DFT results

r2SCAN+rVV10 run on Zr3Tc2In (P-3m1) finished: volume per atom = 19 Å^3/atom